hybrid DFT (HSE06) predicts that N on O's site in monoclinic HfO2 (space group P21/c) (on the O site with 3 Hf neighbours at a mean 2.08 Å, net spin 1 μB at charge +6 and 0 μB at charge +5, in a metastable form at charge +5) (remark: it has rearranged away from the named sites; an unsure charge correction; the host itself traps this carrier about as well) has a transition level above valence band (+6/+5) of 0.40 eV and a transition level below conduction band (+6/+5) of 5.32 eV.
DD-RSH-CAM gives Co on Zn's site in ZnInGaO4 (space group R3m) (remark: less sure for a partly filled d or f shell; the host's gap may be too wide; this method missed its lab check) a transition level above valence band (+2/+1) of 1.05 eV, a transition level below conduction band (+2/+1) of 3.42 eV, a transition level above valence band (+1/0) of 2.60 eV and a transition level below conduction band (+1/0) of 1.86 eV.
hybrid DFT (HSE06) predicts that Ge adatom on a freestanding 2H-MoS2 monolayer (remark: the carrier is lower when delocalised; such values missed their lab check) has a transition level above valence band (0/-1) of 2.69 eV, a transition level below conduction band (0/-1) of -0.47 eV and a transition level relative to the vacuum level (0/-1) of -3.68 eV.
DD-r2SCAN gives a vacancy–H defect pair (V_Si–H_i) in Si (total spin moment of 1 μB in the 0 charge state and 2 μB in the -1 charge state) (remark: the spin is unsure) a transition level above valence band (0/-1) of 0.73 eV and a transition level below conduction band (0/-1) of 0.42 eV.
hybrid DFT (HSE06) predicts that Y-site Fe in monoclinic YAl3N4 (space group Cm, #8) (ordered alloy) (remark: less sure for a partly filled d or f shell; the host's gap may be too narrow; this method missed its lab check) has a transition level above valence band (+1/0) of 0.67 eV, a transition level below conduction band (+1/0) of 3.07 eV, a transition level above valence band (0/-1) of 2.91 eV and a transition level below conduction band (0/-1) of 0.83 eV.
rev-vdW-DF2 predicts that substitutional S on the Ge site in a freestanding puckered GeS monolayer (remark: the same atoms are lower as another defect; an unsure charge correction; such values missed their lab check) has a transition level above valence band (0/-2) of 1.11 eV, a transition level below conduction band (0/-2) of 0.54 eV and a transition level relative to the vacuum level (0/-2) of -4.04 eV.
HSE06 + a hydrogenic model with r2SCAN's band mass predicts that Zn-site Al in ZnO (remark: the host's gap may be too narrow; this method missed its lab check) has a transition level above valence band (+1/0) of 2.51 eV and a transition level below conduction band (+1/0) of 0.03 eV. In experiments on ZnO (P63mc), the defect level below the conduction band is 53 meV, or 0.053 eV (for Al, donor, dilute limit) and the defect level below the conduction band is 55 meV (for Al, donor, Zn site).
DD-RSH-CAM gives interstitial Co in 3C-SiC (space group F-43m) (remark: a lower state may be missing; less sure for a partly filled d or f shell; a charge may not be stable; this method missed its lab check) a transition level above valence band (+2/+1) of 0.24 eV and a transition level below conduction band (+2/+1) of 2.21 eV.
r2SCAN+rVV10 gives Si on W's site in free-standing monolayer 2H-WSe2 (remark: such values missed their lab check) a transition level above valence band (-1/-2) of 1.82 eV, a transition level below conduction band (-1/-2) of -0.12 eV and a transition level relative to the vacuum level (-1/-2) of -3.52 eV.
HISS gives N-site Se in β-Si3N4 (space group P6_3/m, #176) (N site type: 3 × Si at mean 1.74 Å, spin polarization 1 μB at q = -2 and 0 μB at q = -3) (remark: it has rearranged away from the named sites; one charge is never the lowest (negative U); this method missed its lab check) a transition level above valence band (-2/-3) of 5.09 eV and a transition level below conduction band (-2/-3) of 1.53 eV.
G₀W₀@r2SCAN + r2SCAN relaxation energies predicts that a W interstitial defect in orthorhombic HfZrO4 (space group Cmmm, #65) (remark: a lower state may be missing; spin-orbit coupling matters here, and is left out; less sure for a partly filled d or f shell; the host's gap may be too narrow; not converged with the cell's size; not checked against measurements) has a transition level above valence band (+1/0) of 4.07 eV and a transition level above valence band (0/-2) of 4.87 eV.
r2SCAN with HSE06 band edges gives Ga-site Pt in β-Ga2O3 (4i lattice site, nearest-neighbour shell of 6 O atoms, mean separation 2.00 Å) (remark: spin-orbit coupling matters here, and is left out; less sure for a partly filled d or f shell; the carriers may be the host's own; a charge may not be stable; the host's gap may be too narrow) a transition level above valence band (+2/+1) of 0.55 eV and a transition level below conduction band (+2/+1) of 3.64 eV.
hybrid DFT (HSE06) predicts that O_S substitutional impurity in unsupported 2D penta-PdS2 (remark: such values missed their lab check) has a transition level above valence band (+1/0) of -0.18 eV, a transition level below conduction band (+1/0) of 2.36 eV, a transition level relative to the vacuum level (+1/0) of -6.38 eV, a transition level above valence band (0/-1) of 2.44 eV, a transition level below conduction band (0/-1) of -0.25 eV and a transition level relative to the vacuum level (0/-1) of -3.76 eV.
r2SCAN+rVV10 + SOC predicts that Co adatom on a freestanding 2H-MoSe2 monolayer (remark: such values missed their lab check) has a transition level above valence band (+1/0) of 0.68 eV, a transition level below conduction band (+1/0) of 0.78 eV, a transition level relative to the vacuum level (+1/0) of -4.80 eV, a transition level above valence band (0/-1) of 1.50 eV, a transition level below conduction band (0/-1) of -0.04 eV and a transition level relative to the vacuum level (0/-1) of -3.98 eV.
DD-RSH-CAM gives a H interstitial defect in zinc-blende CdS (space group F-43m, #216) (remark: this method missed its lab check) a transition level above valence band (+1/-1) of 2.52 eV and a transition level below conduction band (+1/-1) of 0.16 eV.
r2SCAN with HSE06 band edges gives O-site Si in YAG (Y3Al5O12) (space group Ia-3d, #230) (remark: the host's gap may be too narrow) a transition level above valence band (+2/0) of 4.47 eV and a transition level below conduction band (+2/0) of 1.79 eV.
hybrid DFT (HSE06) predicts that In on Sn's site in rutile SnO2 (space group P42/mnm) (remark: a lower state may be missing; a charge may not be stable; the carriers may be the host's own; the host's gap may be too narrow; not checked against measurements) has a transition level above valence band (+1/0) of 0.03 eV and a transition level below conduction band (+1/0) of 2.84 eV.
r2SCAN with HSE06 band edges gives a Mo interstitial defect in zinc-blende AlP (space group F-43m, #216) (remark: a lower state may be missing; less sure for a partly filled d or f shell; a charge may not be stable; an unsure finite-size correction) a transition level above valence band (+3/+2) of 0.07 eV and a transition level below conduction band (+3/+2) of 2.21 eV.
hybrid DFT (HSE06) predicts that Al-site Sn in monoclinic GaAl7N8 (space group Cm, #8) (ordered alloy, Wyckoff position 4b, coordinated by 4 N at an average distance of 1.89 Å) (remark: the host's gap may be too narrow; this method missed its lab check) has a transition level above valence band (+1/-1) of 4.42 eV and a transition level below conduction band (+1/-1) of 0.80 eV.
r2SCAN with HSE06 band edges predicts that an Ar interstitial defect in ferroelectric LiTaO3 (space group R3c, #161) (remark: the carriers may be the host's own; a lower state may be missing; the guest may have taken a host atom's site; an unsure finite-size correction; the host's gap is unsure; the carriers probably lie mostly on the host's atoms) has a transition level above valence band (+4/+3) of 1.04 eV and a transition level below conduction band (+4/+3) of 4.40 eV.
dielectric-dependent range-separated hybrid r2SCAN predicts that a vacancy of S in free-standing monolayer WS2 (2H) under 2% biaxial compression (remark: such values missed their lab check) has a transition level above valence band (0/-1) of 2.36 eV, a transition level below conduction band (0/-1) of 0.76 eV and a transition level relative to the vacuum level (0/-1) of -4.00 eV.
r2SCAN+rVV10 predicts that O_Sn in free-standing monolayer SnO (remark: the same atoms are lower as another defect; such values missed their lab check) has a transition level above valence band (+1/0) of -0.06 eV, a transition level below conduction band (+1/0) of 3.48 eV, a transition level relative to the vacuum level (+1/0) of -5.92 eV, a transition level above valence band (0/-1) of 1.10 eV, a transition level below conduction band (0/-1) of 2.31 eV and a transition level relative to the vacuum level (0/-1) of -4.75 eV.
DD-r2SCAN predicts that Al on Si's site next to a vacancy of O in alpha-quartz SiO2 (space group P3221) (in its lowest form at each charge) (remark: its two charges lie on unlike sites or axes; not checked against measurements) has a transition level above valence band (+1/-1) of 5.72 eV, a pressure coefficient of the transition level's height above the valence band (+1/-1) of -2 meV/GPa and a pressure coefficient of the transition level's depth below the conduction band (+1/-1) of 131 meV/GPa.
DD-RSH-CAM + a hydrogenic model with r2SCAN's band mass gives In on Zn's site in Zn2SnO4 (space group P4122) (on the 4a site with 6 O neighbours at a mean 2.13 Å) (remark: the host's gap may be too wide; this method missed its lab check) a transition level above valence band (+1/0) of 4.75 eV and a transition level below conduction band (+1/0) of 0.03 eV.
DD-RSH-CAM predicts that In-site Mo in monoclinic InAl7N8 (space group Cm, #8) (ordered alloy) (remark: less sure for a partly filled d or f shell) has a transition level above valence band (+3/+2) of 1.41 eV, a transition level below conduction band (+3/+2) of 3.82 eV, a transition level above valence band (+2/+1) of 1.97 eV, a transition level below conduction band (+2/+1) of 3.25 eV, a transition level above valence band (+1/0) of 4.17 eV and a transition level below conduction band (+1/0) of 1.06 eV.